Relaxed structures from a DFT study of Se on Si's site near the interface of pseudomorphic Si0.75Ge0.25 on Si(001)

They can include metastable forms and reference structures, such as a clean host or a free molecule. Learned potentials proposed many of the starting structures, and made any amorphous part.

A periodic cell (Ge30SeSi209, charge +2), relaxed in HSE06:
240
Lattice="12.174 0 0 0 12.174 0 0 0 32.9198" pbc="T T T"
Si 7.914 0.598 0.681
Si 11.563 1.855 0.687
Si 3.037 3.031 0.706
Si 6.678 4.288 0.683
Ge 10.343 5.474 0.71
Si 1.829 6.683 0.704
Si 5.468 7.927 0.701
Ge 9.12 9.135 0.709
Ge 0.629 10.306 0.685
Si 4.269 11.565 0.711
Si 6.106 6.11 2.047
Ge 0.012 0.025 2.08
Si 3.658 1.215 2.074
Ge 7.31 2.444 2.075
Si 10.968 3.631 2.1
Si 2.404 4.848 2.053
Si 9.752 7.31 2.114
Si 1.23 8.477 2.102
Si 4.856 9.738 2.081
Si 8.469 10.979 2.081
Ge 4.248 5.497 3.428
Si 7.911 6.71 3.428
Si 1.864 0.61 3.46
Si 5.469 1.795 3.453
Si 9.163 3.027 3.471
Si 0.601 4.275 3.452
Si 11.582 7.894 3.47
Si 3.039 9.136 3.458
Si 6.669 10.354 3.454
Ge 10.305 11.569 3.49
Si 6.088 0.003 4.831
Ge 8.533 4.878 4.844
Si 0.003 6.077 4.848
Si 3.608 7.318 4.83
Si 7.296 8.516 4.779
Si 10.975 9.71 4.82
Si 2.468 10.975 4.815
Si 9.719 1.243 4.89
Ge 1.207 2.434 4.862
Ge 4.868 3.625 4.866
Si 7.885 0.639 6.216
Si 10.383 5.463 6.243
Si 1.821 6.683 6.213
Ge 5.479 7.883 6.191
Ge 9.136 9.077 6.193
Ge 0.621 10.372 6.214
Si 4.261 11.618 6.189
Si 11.532 1.825 6.266
Si 3.029 3.048 6.274
Si 6.708 4.249 6.252
Si 12.172 0.031 7.638
Si 3.655 1.225 7.609
Si 7.305 2.44 7.611
Si 10.955 3.651 7.632
Si 2.425 4.877 7.609
Si 6.081 6.051 7.609
Si 9.723 7.244 7.61
Si 1.206 8.498 7.569
Ge 4.884 9.787 7.584
Ge 8.542 10.972 7.605
Si 1.837 0.631 8.982
Si 5.479 1.847 8.965
Si 9.124 3.026 8.99
Si 0.615 4.266 8.989
Si 4.261 5.442 8.966
Si 7.901 6.644 8.961
Ge 11.555 7.919 8.994
Ge 3.002 9.155 8.98
Si 6.708 10.355 8.991
Si 10.376 11.574 9.017
Si 1.244 2.455 10.348
Si 8.492 4.849 10.341
Ge 6.122 0.028 10.369
Si 9.733 1.21 10.36
Si 4.866 3.645 10.355
Si 0.02 6.069 10.372
Ge 3.657 7.268 10.376
Ge 7.327 8.499 10.365
Si 10.95 9.762 10.405
Si 2.37 10.987 10.366
Ge 11.593 1.787 11.739
Si 3.066 3.025 11.738
Si 6.689 4.221 11.732
Ge 10.319 5.51 11.731
Ge 4.22 11.58 11.744
Si 7.957 0.624 11.78
Si 1.807 6.709 11.771
Si 5.475 7.905 11.772
Si 9.135 9.168 11.776
Si 0.601 10.347 11.761
Si 3.602 1.225 13.149
Si 7.349 2.451 13.126
Si 2.329 4.825 13.065
Si 6.21 6.104 13.069
Si 9.69 7.34 13.127
Si 1.213 8.53 13.124
Ge 10.962 3.656 13.159
Ge 4.886 9.731 13.186
Si 8.533 10.976 13.153
Si 0.006 12.128 13.163
Si 1.824 0.554 14.518
Ge 5.488 1.812 14.495
Si 9.11 3.071 14.546
Se 4.263 5.478 14.533
Ge 11.535 7.951 14.519
Si 3.008 9.121 14.523
Si 10.352 11.555 14.522
Si 0.629 4.244 14.563
Si 7.922 6.714 14.565
Si 6.736 10.374 14.552
Ge 9.72 1.216 15.919
Ge 1.223 2.388 15.928
Si 8.528 4.883 15.914
Ge 0.001 6.081 15.935
Si 7.319 8.548 15.911
Si 10.939 9.777 15.934
Si 2.428 10.935 15.921
Si 6.086 12.155 15.943
Si 4.912 3.569 16.013
Si 3.619 7.406 16.003
Si 7.883 0.597 17.315
Si 11.549 1.823 17.334
Si 3.039 3.052 17.328
Si 6.727 4.3 17.307
Si 10.323 5.466 17.318
Si 1.832 6.679 17.339
Si 5.52 7.921 17.293
Si 9.133 9.135 17.296
Si 0.6 10.357 17.287
Si 4.25 11.555 17.279
Si 3.669 1.205 18.659
Si 7.293 2.432 18.66
Si 10.946 3.651 18.676
Si 2.445 4.867 18.697
Si 6.086 6.099 18.676
Si 9.738 7.31 18.658
Si 1.223 8.543 18.66
Si 4.858 9.743 18.655
Si 8.513 10.95 18.666
Si 12.172 12.169 18.669
Si 1.826 0.615 20.016
Si 5.478 1.827 20.028
Si 9.12 3.043 20.026
Si 0.599 4.262 20.032
Si 4.269 5.483 20.042
Si 7.919 6.704 20.028
Si 11.568 7.91 20.015
Si 3.044 9.135 20.025
Si 6.691 10.34 20.021
Si 10.343 11.56 20.022
Si 9.732 1.212 21.38
Si 1.216 2.434 21.383
Si 4.871 3.65 21.391
Si 8.517 4.871 21.384
Si 0 6.092 21.385
Si 3.651 7.312 21.389
Si 7.3 8.523 21.388
Si 10.957 9.737 21.378
Si 2.438 10.965 21.38
Si 6.086 12.169 21.381
Si 7.912 0.603 22.741
Si 11.56 1.826 22.737
Si 3.039 3.046 22.743
Si 6.696 4.26 22.747
Si 10.346 5.479 22.739
Si 1.824 6.699 22.744
Si 5.477 7.914 22.747
Si 9.132 9.129 22.741
Si 0.608 10.351 22.735
Si 4.261 11.569 22.742
Si 12.17 0.001 24.097
Si 3.65 1.22 24.099
Si 7.304 2.43 24.099
Si 10.955 3.652 24.097
Si 2.432 4.872 24.101
Si 6.085 6.086 24.103
Si 9.738 7.303 24.099
Si 1.216 8.527 24.099
Si 4.869 9.742 24.101
Si 8.523 10.954 24.101
Si 1.822 0.612 25.455
Si 5.477 1.825 25.456
Si 9.13 3.04 25.456
Si 0.606 4.263 25.457
Si 4.258 5.478 25.458
Si 7.913 6.693 25.458
Si 11.563 7.915 25.457
Si 3.042 9.134 25.456
Si 6.695 10.347 25.458
Si 10.347 11.566 25.459
Si 6.084 -0.001 26.815
Si 9.739 1.218 26.82
Si 1.216 2.438 26.816
Si 4.868 3.651 26.814
Si 8.518 4.865 26.816
Si 12.171 6.088 26.816
Si 3.65 7.306 26.812
Si 7.305 8.52 26.815
Si 10.956 9.74 26.817
Si 2.433 10.961 26.814
Si 7.908 0.609 28.173
Si 11.566 1.83 28.177
Si 3.044 3.045 28.173
Si 6.691 4.257 28.175
Si 10.344 5.474 28.172
Si 1.826 6.699 28.171
Si 5.477 7.91 28.167
Si 9.129 9.132 28.175
Si 0.61 10.349 28.172
Si 4.257 11.567 28.175
Si 0.004 0.002 29.53
Si 3.651 1.221 29.535
Si 7.297 2.431 29.535
Si 10.955 3.654 29.54
Si 2.436 4.873 29.529
Si 6.077 6.083 29.529
Si 9.732 7.3 29.526
Si 1.22 8.525 29.53
Si 4.871 9.735 29.523
Si 8.52 10.96 29.533
Si 1.827 0.609 30.893
Si 5.473 1.827 30.901
Si 9.123 3.039 30.891
Si 0.615 4.265 30.89
Si 4.255 5.48 30.897
Si 7.901 6.696 30.882
Si 11.562 7.907 30.875
Si 3.053 9.125 30.887
Si 6.689 10.35 30.887
Si 10.351 11.574 30.884
Si 8.493 4.866 32.234
Si 0.019 6.097 32.242
Si 7.273 8.515 32.238
Si 10.952 9.735 32.216
Si 2.474 10.96 32.236
Si 9.742 1.218 32.256
Si 1.219 2.437 32.251
Si 4.855 3.653 32.261
Si 3.649 7.304 32.264
Si 6.085 12.17 32.255

A periodic cell (Ge30SeSi209, charge +1, net moment 1 μB), relaxed in HSE06:
240
Lattice="12.174 0 0 0 12.174 0 0 0 32.9198" pbc="T T T"
Si 7.914 0.598 0.682
Si 11.563 1.855 0.688
Si 3.037 3.03 0.706
Si 6.678 4.287 0.684
Ge 10.343 5.474 0.71
Si 1.829 6.683 0.704
Si 5.468 7.926 0.702
Ge 9.12 9.134 0.709
Ge 0.63 10.306 0.686
Si 4.269 11.564 0.711
Si 6.106 6.109 2.048
Ge 0.013 0.025 2.081
Si 3.66 1.214 2.074
Ge 7.31 2.443 2.077
Si 10.969 3.632 2.101
Si 2.405 4.848 2.055
Si 9.751 7.308 2.115
Si 1.231 8.477 2.103
Si 4.855 9.738 2.082
Si 8.469 10.979 2.082
Ge 4.248 5.496 3.431
Si 7.911 6.71 3.43
Si 1.865 0.609 3.46
Si 5.469 1.795 3.454
Si 9.164 3.028 3.471
Si 0.602 4.274 3.454
Si 11.582 7.891 3.47
Si 3.039 9.135 3.46
Si 6.668 10.353 3.454
Ge 10.305 11.568 3.491
Si 6.089 0.002 4.832
Ge 8.533 4.878 4.847
Si 3.609 7.318 4.833
Si 7.294 8.516 4.78
Si 10.973 9.706 4.819
Si 2.467 10.973 4.816
Si 9.721 1.244 4.889
Ge 1.21 2.433 4.862
Ge 4.869 3.624 4.87
Si 0.004 6.075 4.85
Si 7.887 0.641 6.215
Si 10.384 5.462 6.246
Si 1.821 6.68 6.217
Ge 5.479 7.882 6.196
Ge 9.134 9.077 6.193
Ge 0.619 10.367 6.213
Si 4.261 11.617 6.191
Si 11.535 1.823 6.264
Si 3.03 3.047 6.278
Si 6.708 4.249 6.256
Si 12.172 0.024 7.636
Si 3.656 1.222 7.611
Si 7.306 2.438 7.613
Si 10.961 3.648 7.63
Si 2.427 4.875 7.615
Si 6.081 6.05 7.616
Si 9.72 7.244 7.61
Si 1.205 8.496 7.572
Ge 4.883 9.786 7.588
Ge 8.543 10.975 7.604
Si 1.834 0.624 8.977
Si 5.479 1.848 8.968
Si 9.131 3.023 8.986
Si 0.615 4.264 8.994
Si 4.261 5.441 8.975
Si 7.902 6.644 8.966
Ge 11.55 7.917 8.994
Ge 3.002 9.149 8.986
Si 6.711 10.358 8.989
Si 10.377 11.573 9.019
Si 1.247 2.446 10.345
Si 8.496 4.841 10.339
Ge 6.121 0.027 10.372
Si 9.734 1.21 10.362
Si 4.868 3.641 10.363
Si 0.019 6.072 10.374
Ge 3.658 7.268 10.389
Ge 7.323 8.505 10.364
Si 10.95 9.76 10.408
Si 2.372 10.984 10.368
Ge 11.594 1.79 11.742
Si 3.055 3.025 11.734
Si 6.699 4.225 11.727
Ge 10.319 5.508 11.735
Si 7.956 0.624 11.783
Si 1.802 6.698 11.771
Si 5.488 7.895 11.774
Si 9.134 9.163 11.779
Si 0.604 10.343 11.765
Ge 4.22 11.576 11.752
Si 2.314 4.814 13.045
Si 3.601 1.23 13.147
Si 7.336 2.449 13.125
Si 6.233 6.098 13.053
Si 9.694 7.34 13.136
Si 1.228 8.527 13.124
Ge 10.955 3.654 13.169
Ge 4.886 9.719 13.186
Si 8.532 10.972 13.155
Si 0.007 12.129 13.164
Si 1.822 0.565 14.52
Ge 5.481 1.814 14.503
Si 9.096 3.071 14.545
Si 0.63 4.248 14.549
Se 4.263 5.48 14.532
Ge 11.548 7.95 14.516
Si 3.013 9.118 14.537
Si 10.352 11.555 14.522
Si 7.923 6.71 14.554
Si 6.737 10.364 14.553
Ge 9.717 1.218 15.917
Ge 1.223 2.402 15.927
Si 8.522 4.886 15.915
Ge 0.009 6.078 15.936
Si 7.318 8.536 15.912
Si 10.942 9.775 15.932
Si 2.429 10.94 15.913
Si 6.085 12.152 15.935
Si 4.914 3.57 16.019
Si 3.612 7.423 16.03
Si 7.878 0.598 17.313
Si 11.55 1.826 17.329
Si 3.047 3.051 17.326
Si 6.723 4.293 17.306
Si 10.324 5.467 17.312
Si 1.831 6.692 17.345
Si 5.512 7.93 17.297
Si 9.131 9.134 17.291
Si 0.603 10.357 17.284
Si 4.25 11.556 17.276
Si 3.663 1.207 18.657
Si 7.297 2.438 18.659
Si 10.947 3.653 18.673
Si 2.442 4.869 18.689
Si 6.088 6.101 18.668
Si 9.737 7.31 18.656
Si 1.214 8.542 18.664
Si 4.865 9.748 18.657
Si 8.512 10.951 18.663
Si 12.172 12.17 18.665
Si 1.826 0.612 20.018
Si 5.477 1.829 20.023
Si 9.123 3.042 20.028
Si 0.601 4.263 20.029
Si 4.268 5.484 20.034
Si 7.917 6.705 20.024
Si 11.561 7.917 20.019
Si 3.043 9.136 20.02
Si 6.692 10.349 20.025
Si 10.342 11.562 20.019
Si 6.088 0.004 21.382
Si 9.736 1.213 21.38
Si 1.216 2.435 21.38
Si 4.87 3.653 21.386
Si 8.518 4.873 21.381
Si 12.172 6.093 21.382
Si 3.65 7.312 21.384
Si 7.3 8.525 21.385
Si 10.951 9.74 21.381
Si 2.436 10.962 21.38
Si 7.913 0.608 22.742
Si 11.562 1.826 22.737
Si 3.04 3.048 22.739
Si 6.696 4.262 22.742
Si 10.346 5.48 22.738
Si 1.824 6.7 22.74
Si 5.476 7.916 22.743
Si 9.127 9.132 22.742
Si 0.606 10.35 22.735
Si 4.261 11.57 22.739
Si 12.172 0.001 24.097
Si 3.65 1.221 24.097
Si 7.305 2.434 24.099
Si 10.955 3.653 24.096
Si 2.432 4.873 24.097
Si 6.085 6.088 24.099
Si 9.737 7.305 24.098
Si 1.214 8.526 24.098
Si 4.868 9.744 24.098
Si 8.52 10.958 24.102
Si 1.823 0.613 25.455
Si 5.477 1.827 25.455
Si 9.13 3.043 25.457
Si 0.606 4.264 25.456
Si 4.258 5.479 25.455
Si 7.912 6.695 25.457
Si 11.563 7.915 25.456
Si 3.041 9.135 25.454
Si 6.693 10.349 25.458
Si 10.347 11.567 25.459
Si 6.083 0.001 26.815
Si 9.739 1.219 26.819
Si 1.216 2.439 26.815
Si 4.868 3.652 26.812
Si 8.518 4.867 26.815
Si 12.171 6.089 26.816
Si 3.649 7.307 26.81
Si 7.304 8.521 26.814
Si 10.955 9.741 26.816
Si 2.433 10.961 26.813
Si 7.908 0.609 28.173
Si 11.566 1.831 28.176
Si 3.044 3.046 28.172
Si 6.691 4.258 28.174
Si 10.344 5.475 28.173
Si 1.826 6.699 28.17
Si 5.477 7.91 28.166
Si 9.129 9.133 28.174
Si 0.61 10.35 28.171
Si 4.257 11.568 28.175
Si 0.004 0.002 29.529
Si 3.651 1.222 29.535
Si 7.297 2.431 29.534
Si 10.955 3.654 29.54
Si 2.436 4.874 29.528
Si 6.077 6.084 29.528
Si 9.732 7.301 29.527
Si 1.22 8.525 29.53
Si 4.871 9.735 29.523
Si 8.519 10.96 29.533
Si 1.827 0.61 30.893
Si 5.473 1.827 30.901
Si 9.123 3.039 30.891
Si 0.615 4.265 30.89
Si 4.255 5.48 30.897
Si 7.901 6.696 30.882
Si 11.563 7.908 30.875
Si 3.053 9.125 30.887
Si 6.69 10.349 30.887
Si 10.351 11.574 30.884
Si 8.493 4.866 32.234
Si 0.019 6.098 32.242
Si 7.273 8.515 32.238
Si 10.952 9.735 32.216
Si 2.474 10.96 32.237
Si 9.742 1.218 32.256
Si 1.219 2.438 32.252
Si 4.855 3.654 32.261
Si 3.649 7.304 32.264
Si 6.085 12.17 32.255

A periodic cell (Ge30SeSi209), relaxed in HSE06:
240
Lattice="12.174 0 0 0 12.174 0 0 0 32.9198" pbc="T T T"
Si 7.915 0.598 0.682
Si 11.564 1.855 0.688
Si 3.038 3.031 0.707
Si 6.68 4.287 0.684
Ge 10.344 5.473 0.709
Si 1.831 6.683 0.705
Si 5.469 7.926 0.702
Ge 9.121 9.134 0.71
Ge 0.631 10.306 0.686
Si 4.271 11.564 0.71
Si 6.107 6.109 2.049
Ge 0.014 0.025 2.082
Si 3.662 1.214 2.074
Ge 7.311 2.443 2.077
Si 10.971 3.632 2.101
Si 2.407 4.848 2.056
Si 9.752 7.307 2.115
Si 1.232 8.476 2.104
Si 4.856 9.737 2.082
Si 8.47 10.979 2.083
Ge 4.25 5.495 3.433
Si 7.912 6.709 3.431
Si 1.868 0.608 3.46
Si 5.471 1.794 3.456
Si 9.166 3.029 3.471
Si 0.604 4.274 3.455
Si 11.583 7.889 3.47
Si 3.041 9.134 3.461
Si 6.669 10.352 3.454
Ge 10.306 11.568 3.491
Si 6.09 0.002 4.833
Ge 8.534 4.878 4.849
Si 3.61 7.317 4.836
Si 7.293 8.515 4.781
Si 10.973 9.704 4.818
Si 2.468 10.972 4.817
Si 9.723 1.245 4.888
Ge 1.214 2.431 4.862
Ge 4.871 3.623 4.873
Si 0.006 6.074 4.852
Si 7.891 0.642 6.214
Si 10.386 5.461 6.248
Si 1.823 6.679 6.22
Ge 5.48 7.881 6.199
Ge 9.134 9.077 6.193
Ge 0.619 10.363 6.212
Si 4.262 11.616 6.192
Si 11.54 1.821 6.263
Si 3.032 3.046 6.282
Si 6.71 4.25 6.261
Si 0 0.02 7.634
Si 3.658 1.22 7.612
Si 7.31 2.436 7.614
Si 10.968 3.645 7.629
Si 2.43 4.875 7.619
Si 6.081 6.049 7.621
Si 9.718 7.245 7.61
Si 1.205 8.494 7.574
Ge 4.883 9.787 7.589
Ge 8.544 10.977 7.603
Si 1.834 0.619 8.974
Si 5.481 1.849 8.969
Si 9.139 3.023 8.982
Si 0.618 4.263 8.998
Si 4.263 5.441 8.983
Si 7.904 6.644 8.971
Ge 11.548 7.914 8.994
Ge 3.003 9.145 8.989
Si 6.713 10.36 8.987
Si 10.379 11.572 9.021
Si 1.252 2.441 10.344
Si 8.501 4.836 10.339
Ge 6.12 0.027 10.374
Si 9.737 1.21 10.363
Si 4.872 3.637 10.37
Si 0.02 6.072 10.377
Ge 3.658 7.27 10.399
Ge 7.32 8.508 10.365
Si 10.95 9.759 10.41
Si 2.373 10.983 10.37
Ge 11.596 1.794 11.744
Si 3.05 3.027 11.733
Si 6.707 4.228 11.723
Ge 10.319 5.507 11.738
Si 7.957 0.624 11.784
Si 1.799 6.692 11.771
Si 5.497 7.888 11.778
Si 9.134 9.16 11.781
Si 0.606 10.341 11.767
Ge 4.22 11.573 11.758
Si 2.309 4.81 13.03
Si 6.247 6.09 13.038
Si 3.601 1.233 13.144
Si 7.329 2.448 13.123
Si 9.694 7.338 13.142
Si 1.24 8.527 13.123
Ge 10.955 3.655 13.177
Ge 4.885 9.711 13.185
Si 8.532 10.97 13.155
Si 0.008 12.131 13.164
Si 1.821 0.572 14.52
Ge 5.477 1.817 14.508
Si 9.087 3.073 14.544
Si 0.639 4.253 14.539
Se 4.265 5.482 14.528
Si 7.918 6.706 14.545
Ge 11.556 7.948 14.514
Si 3.016 9.116 14.547
Si 10.353 11.555 14.523
Si 6.738 10.357 14.554
Ge 9.714 1.221 15.915
Ge 1.225 2.413 15.927
Si 8.518 4.889 15.916
Ge 0.016 6.075 15.937
Si 7.316 8.526 15.913
Si 10.945 9.773 15.93
Si 2.43 10.942 15.906
Si 6.084 12.152 15.928
Si 4.918 3.568 16.026
Si 3.605 7.436 16.052
Si 7.875 0.599 17.31
Si 11.552 1.828 17.325
Si 3.054 3.051 17.323
Si 6.722 4.288 17.305
Si 10.324 5.469 17.308
Si 1.83 6.702 17.35
Si 5.505 7.936 17.299
Si 9.13 9.134 17.287
Si 0.606 10.357 17.281
Si 4.25 11.557 17.273
Si 3.659 1.209 18.654
Si 7.301 2.442 18.658
Si 10.948 3.655 18.671
Si 2.438 4.87 18.681
Si 6.091 6.104 18.659
Si 9.735 7.31 18.654
Si 1.207 8.541 18.666
Si 4.87 9.75 18.655
Si 8.511 10.952 18.66
Si -0.001 12.171 18.662
Si 1.826 0.611 20.019
Si 5.477 1.832 20.018
Si 9.126 3.041 20.029
Si 0.603 4.265 20.027
Si 4.268 5.486 20.026
Si 7.914 6.706 20.022
Si 11.556 7.922 20.023
Si 3.043 9.137 20.014
Si 6.692 10.354 20.028
Si 10.342 11.563 20.017
Si 6.091 0.01 21.382
Si 9.74 1.214 21.381
Si 1.216 2.436 21.379
Si 4.87 3.656 21.381
Si 8.519 4.874 21.378
Si 12.171 6.095 21.379
Si 3.65 7.312 21.379
Si 7.3 8.527 21.384
Si 10.945 9.743 21.383
Si 2.435 10.959 21.378
Si 7.914 0.612 22.741
Si 11.565 1.825 22.737
Si 3.041 3.049 22.735
Si 6.696 4.264 22.739
Si 10.346 5.481 22.736
Si 1.824 6.701 22.736
Si 5.475 7.917 22.739
Si 9.123 9.136 22.744
Si 0.605 10.35 22.734
Si 4.261 11.572 22.735
Si -0.001 0.001 24.097
Si 3.651 1.223 24.094
Si 7.306 2.438 24.099
Si 10.955 3.654 24.095
Si 2.431 4.874 24.095
Si 6.085 6.09 24.097
Si 9.737 7.306 24.097
Si 1.214 8.526 24.096
Si 4.868 9.745 24.095
Si 8.518 10.961 24.103
Si 1.825 0.613 25.454
Si 5.477 1.828 25.453
Si 9.131 3.045 25.457
Si 0.607 4.265 25.454
Si 4.259 5.48 25.452
Si 7.913 6.696 25.456
Si 11.562 7.915 25.456
Si 3.041 9.136 25.452
Si 6.691 10.35 25.458
Si 10.347 11.569 25.458
Si 6.082 0.002 26.815
Si 9.739 1.22 26.818
Si 1.217 2.439 26.814
Si 4.868 3.653 26.81
Si 8.519 4.869 26.815
Si 12.171 6.089 26.815
Si 3.65 7.308 26.808
Si 7.305 8.522 26.812
Si 10.956 9.741 26.815
Si 2.435 10.961 26.812
Si 7.909 0.609 28.172
Si 11.567 1.831 28.175
Si 3.045 3.046 28.171
Si 6.691 4.258 28.172
Si 10.345 5.476 28.172
Si 1.827 6.7 28.169
Si 5.478 7.911 28.165
Si 9.129 9.133 28.172
Si 0.61 10.351 28.17
Si 4.257 11.568 28.175
Si 0.005 0.003 29.529
Si 3.651 1.223 29.535
Si 7.298 2.432 29.533
Si 10.956 3.654 29.539
Si 2.437 4.874 29.527
Si 6.078 6.084 29.527
Si 9.733 7.302 29.526
Si 1.221 8.526 29.529
Si 4.872 9.736 29.522
Si 8.521 10.96 29.532
Si 1.828 0.61 30.893
Si 5.474 1.827 30.901
Si 9.124 3.039 30.891
Si 0.617 4.265 30.89
Si 4.256 5.48 30.897
Si 7.902 6.696 30.881
Si 11.564 7.908 30.875
Si 3.054 9.125 30.887
Si 6.691 10.349 30.886
Si 10.352 11.574 30.884
Si 8.494 4.866 32.233
Si 0.021 6.098 32.242
Si 7.274 8.514 32.239
Si 10.954 9.735 32.216
Si 2.475 10.96 32.236
Si 9.743 1.218 32.256
Si 1.22 2.438 32.252
Si 4.856 3.654 32.261
Si 3.65 7.304 32.264
Si 6.087 12.17 32.255
